protonation of adsorbed acac by CH3CH2OH* to form Hacac* and CH3CH2O* on Mo(110), Hacac: acetylacetone (enol), acac: acetylacetonate by optB88-vdW//rev-vdW-DF2 (remark: the same calculation in rev-vdW-DF2 missed its lab check; a lower minimum lies just before the saddle) -> activation energy Ea (reference: reactants adsorbed separately) 0.16 eV
CHCHCHC* + O* → CCHCHC* + OH* on Ru(0001) by rev-vdW-DF2 (remark: this method missed its lab check) -> activation energy Ea (reference: reactants adsorbed separately) 1.49 eV
reaction Rh(acac)(cod)* + O* → Rh(acac)* + cyclo[CH(O)CH2CH2CHCHCH2CH2CH]* on Rh(111), acac: acetylacetonate, cod: 1,5-cyclooctadiene by r2SCAN+rVV10//rev-vdW-DF2 (remark: the same calculation in rev-vdW-DF2 missed its lab check; the path may rise further; only an estimate, as no saddle converged; the slab's lower magnetic state isn't used) -> activation energy Ea (reference: reactants adsorbed separately) 2.74 eV